Calculated properties

monoclinic SiO2 [No. 14] by r2SCAN shifted to the HSE06 gap -> E_onset (direct absorption, α = 1/μm) 9.01 eV, calculated absorption edge offset above Eg 1.46 eV, E_onset (direct absorption, α = 10/μm) 9.46 eV, coefficient of direct absorption for 589 nm light 0.00 per μm, limiting efficiency of a 0.5-micrometre-thick solar cell based on the direct absorption spectrum 0.0 %
tetragonal NaRa4CuO4(CO3)2 [No. 121] by r2SCAN shifted to the HSE06 gap -> E_onset (direct absorption, α = 1/μm) 3.30 eV, calculated absorption edge offset above Eg 0.59 eV, E_onset (direct absorption, α = 10/μm) 3.43 eV, coefficient of direct absorption for 589 nm light 0.00 per μm, limiting efficiency of a 0.5-micrometre-thick solar cell based on the direct absorption spectrum 1.8 %